## C14 YOs₂ (space group P6₃/mmc), r2SCAN structure
LAK results
product ρλ of resistivity and mean free path (constant mean free path, along a): 12.7 ×10⁻¹⁶ Ω m²
product ρλ of resistivity and mean free path (constant mean free path, along c): 8.03 ×10⁻¹⁶ Ω m²
product ρλ of resistivity and mean free path (constant mean free path, from the conductivity's mean over directions): 10.6 ×10⁻¹⁶ Ω m²

## amorphous In-Zn oxide (In:Zn = 5:1), In atom (neighbours O at 2.09, 2.11, 2.15, 2.15 and 2.31 Å; nearest metal In at 3.09 Å; 2.41 Å from the defect) at an O vacancy (charge +1; the missing O was bonded to 3 In; nearest metals In at 2.3 Å, In at 2.4 Å, In at 2.8 Å, In at 3.0 Å and In at 3.2 Å)
HSE06 on r2SCAN geometries results
remark: a learned potential made the glass; it may ionize in a larger cell; this form is never the stable one in HSE06
net s spin on the atom (in its PAW sphere): 0.009 electrons
net p spin on the atom (in its PAW sphere): 0.006 electrons
net d spin on the atom (in its PAW sphere): 0.004 electrons

## reaction SiF* → F* + Si* on Mo/Si-terminated tetragonal MoSi2(110)
r2SCAN+rVV10//rev-vdW-DF2 results
remark: not checked against measurements
reaction energy (each species adsorbed separately): 0.19 eV

## amorphous InGaZnO_x (In/Ga/Zn molar ratio 2/2/1), O atom (bonded to 1 In, 2 Ga and 1 Zn at 1.93 to 2.18 Å), defect-free, quenched sample 3
HSE06 on r2SCAN geometries results
remark: such values missed their lab check; a learned potential made the glass
quadrupole coupling C_Q of ¹⁷O: 3.31 MHz

## extra Sb atom in organosilicate glass (SiCOH) whose bridges are one-quarter CH₂, charge +1, Fermi level at mid-gap, mean over cells' lowest sites
HSE06 on r2SCAN geometries results
remark: not checked against measurements; the glass is a bond-switching model
solution energy (against a free Sb atom): 0.44 eV

## reaction cyclo[C(C(C)2)CHCHC(CH2)CHCH]* → cyclo[C(CC)CHCHC(CH2)CHCH]* + C* on Ru(0001)
rev-vdW-DF2 results
remark: this method missed its lab check
activation barrier from the adsorbed reactant: 1.06 eV

## a-InGaZnO₄ (cooling rate 270 K/ps), Zn atom (neighbours O at 1.92, 1.92, 1.95 and 2.11 Å; H at 1.70 Å; nearest metal Ga at 2.74 Å; 1.7 Å from the defect) at interstitial H (charge 0; as H on metal; nearest metals Zn at 1.7 Å, Ga at 2.4 Å, Zn at 2.5 Å, Ga at 2.8 Å and In at 3.0 Å)
HSE06 on r2SCAN geometries results
remark: a learned potential made the glass; the structure isn't a minimum in HSE06; this form is never the stable one in HSE06
net s spin on the atom (in its PAW sphere): -0.009 electrons
net p spin on the atom (in its PAW sphere): 0.004 electrons
net d spin on the atom (in its PAW sphere): 0.073 electrons

## gold (Au) (space group Fm-3m), freestanding 0.73 nm (110) film, 5 atomic layers, 300 K, current along [001]
PBEsol + non-self-consistent spin-orbit coupling on rescaled r2SCAN geometries results
remark: not checked against measurements
ballistic conductance per width: 6.49 G₀/nm
ballistic conductance per cross-sectional area: 0.696 ×10¹⁵ S/m²
ratio to the bulk's ballistic conductance per area: 0.788
ratio to the bulk's conductivity (at the same constant relaxation time): 0.619

## dissociation of adsorbed CH₃N into adsorbed CH₃ and N on Si/Ti-terminated C54 TiSi₂(131) (a < b < c setting)
optB88-vdW//rev-vdW-DF2 results
remark: not checked against measurements
reaction energy (each species adsorbed separately): -0.28 eV

## α-quartz SiO2(0001) with 9.7 geminal silanols per nm², etch step (*O)2Si(OH)2 + HF(g) + H2O(g) → (*O)2SiF(OH) + H2O(g) + H2O(g) (HF replacing OH, with H2O as the proton's relay), 1.44 nm² cell
RPBE//r2SCAN+rVV10 results
remark: not checked against measurements
co-adsorption energy of both molecules before reaction (negative if bound): -0.57 eV
reaction energy (from the separated reactants to the separated products): -0.20 eV
reaction energy (from the separated reactants to the adsorbed products, before desorption): -0.60 eV
desorption energy of both gaseous products: 0.40 eV

## gaseous TaClBr2⁻, quartet, anion of: dibromochlorotantalum
B2GP-PLYP-D3(BJ)//ωB97X-D3(BJ) results
electronic energy of the doublet relative to the quartet: 0.20 eV

## diamond cubic Si (space group Fd-3m), B on Si's site next to interstitial Cr, charge +1, spin 2, about Cs symmetry, nucleus: Si with 4 Si at 2.36 to 2.42 Å and 1 Cr at 2.82 Å, 2.82 Å from the atom with the most spin, mean of 2 alike
r2SCAN on HSE06 geometries results
net spin on the atom (in its Voronoi cell): 0.051 electrons

## elementary step N₂H₄* + Cl* ⟶ NH₂NH* + HCl* on Cl-precovered Mo(110) at 5.3 Cl per nm², 1.12 nm² cell
rev-vdW-DF2 results
remark: this method missed its lab check on clean surfaces' barriers; the layer rearranges into a higher form than its reference, and a lower one may exist
activation barrier from the separately adsorbed reactants: 1.36 eV

## gas-phase reaction LaCl2 → LaCl + Cl
PBE0-D3(BJ) results
remark: not checked against measurements; a ground state's spin is unsure
bond dissociation enthalpy at 298 K: 508.0 kJ/mol
reaction entropy at 298 K and 1 bar: 105 J/(mol K)

## NiAl (110) surface, bare before adsorption, with 4.3 × 10¹⁴ O atoms/cm² adsorbed, 0.92 nm² cell
RPBE//r2SCAN+rVV10 results
remark: r2SCAN+rVV10 missed its lab check on level shifts
work function: 4.87 eV
change in work function from the unmodified surface: 0.25 eV

## lone Cu adatom on the Co-alloyed Ta(110) surface, with Co in 25% of top-layer sites
PBEsol results
remark: the added element's arrangement is assumed
distance to the nearest Ta atom (at the easiest hop's saddle): 2.49 Å
height above the clean surface's outermost atom (at the easiest hop's saddle): 2.04 Å
Bader charge (at the easiest hop's saddle): -0.35 e
magnitude of its Hirshfeld spin moment (at the easiest hop's saddle): 0.00 μB

## amorphous Ga-Zn oxide (Ga:Zn = 5:1), O atom (bonded to 3 Ga; 3.25 Å from the defect) at interstitial H (charge +1; as a hydroxyl; nearest metals Ga at 2.4 Å, Ga at 2.6 Å, Ga at 2.6 Å, Ga at 2.8 Å and Ga at 3.4 Å)
r2SCAN results
remark: such values missed their lab check; a learned potential made the glass; includes a lasting rearrangement of the glass
quadrupole coupling C_Q of ¹⁷O: 4.28 MHz
field-gradient asymmetry η: 0.87

## gas-phase dissociation WCpH2⁻ → WCpH + H⁻
ωB97M-V//ωB97X-D3(BJ) results
remark: not checked against measurements
dissociation energy at 0 K: 3.16 eV

## Cl/NiSi(010) (coverage 10.6 atoms nm⁻², clean starting surface, Pnma cell with b shortest), removal of one surface atom as Ni(g), 1.13 nm² cell
r2SCAN+rVV10 results
remark: not checked against measurements; a rebuilt layer, which a real surface needn't reach; an upper bound; the starting surface has a lower form
removal energy (at the easiest site found, with any ligands taken from the surface): 5.59 eV

## single Cu adatom at an Sn-substituted B-type step of Cu(111), with every second edge atom replaced by Sn
r2SCAN+rVV10 results
remark: the adatom is metastable, as it's lower once it enters or rearranges the surface; the added element's arrangement is assumed
energy at the step's foot relative to the terrace: -0.582 eV

## fcc cesium, r2SCAN structure
HSE06 + Boltzmann transport with a constant mean free path results
remark: not checked against measurements
transverse orbital magnetoresistance Δρ/ρ (averaged over three axes, with field times mean free path at 100 T nm): 0.039 %
transverse orbital magnetoresistance Δρ/ρ (averaged over three axes, with field times mean free path at 1000 T nm): 1.1 %
longitudinal orbital magnetoresistance Δρ/ρ (averaged over three axes, with field times mean free path at 100 T nm): 0.050 %
longitudinal orbital magnetoresistance Δρ/ρ (averaged over three axes, with field times mean free path at 1000 T nm): 1.3 %

## the gas-phase dissociative electron attachment e⁻ + SnCl3(NCO) → SnCl3⁻ + NCO
B2GP-PLYP-D3(BJ)//ωB97X-D3(BJ) results
remark: not checked against measurements
thermochemical threshold energy at 0 K: -0.54 eV

## bare Ir(111) surface, reaction AlCl3 → AlCl2* + Cl* (dissociative adsorption), 1.02 nm² cell
r2SCAN+rVV10 results
Al-Cl distance at the transition state (a bond that the reaction breaks): 2.67 Å
lower bound on the transition state's imaginary frequency: 120 cm-1

## hydrogenated amorphous silicon-carbon alloy (a-SiC:H) with 42 at.% H (model composition Si₄₀C₄₄H₆₀), reaction Si-C + HF → Si-F + H-C of one molecule with one Si-C bond, mean over 3 typical bonds
r2SCAN on r2SCAN+rVV10 geometries results
remark: barely checked against measurements; the glass is a bond-switching model; probably about 0.2 eV too low, to judge by coupled cluster on molecules; at some sites a higher saddle may lie on the way
transition-state energy (relative to the free gas and the empty glass): 2.07 eV
activation barrier (from the molecule's lowest state beside the bond): 1.94 eV